First-principles data

We ran DFT (r2SCAN) on PbGa4Zn3Sr2 (No. 115) (uniaxial strain ∥ [110]: -0.8%) and found that its unit-cell parameter a is 4.422 Å, its unit-cell parameter c is 11.13 Å, its ρ is 6.543 g/cm^3, its average nearest-neighbour interatomic distance is 2.745 Å, its shortest Sr–X distance (X in the first shell) is 3.349 Å and its distance from Sr to its farthest first-shell neighbor is 4.020 Å. When ordered Hg0.2Zn0.8Se0.2Te0.8 (No. 8) (under an applied pressure of 3 GPa) is calculated with hybrid DFT (HSE06), the unit-cell parameter a is 22.18 Å, the b-axis lattice constant is 4.254 Å, the unit-cell parameter c is 6.001 Å, the ρ is 6.400 g/cm^3, the average nearest-neighbour interatomic distance is 2.558 Å and the shortest Se–X distance (X in the first shell) is 2.447 Å. When C6H4F8N2O6 (P-1) is calculated with HSE06+D3, the unit-cell parameter a is 5.021 Å, the b-axis lattice constant is 6.336 Å, the unit-cell parameter c is 9.018 Å, the ρ is 2.083 g/cm^3, the average nearest-neighbour interatomic distance is 1.260 Å and the shortest H–X distance (X in the first shell) is 1.089 Å. We ran DFT (r2SCAN) on CaIrO3 (P6322) (+1.5% biaxial strain in the (0001) plane) and found that its unit-cell parameter a is 5.563 Å, its unit-cell parameter c is 5.150 Å, its ρ is 6.744 g/cm^3, its average nearest-neighbour interatomic distance is 2.100 Å, its shortest Ca–X distance (X in the first shell) is 2.391 Å and its distance from Ca to its farthest first-shell neighbor is 2.391 Å.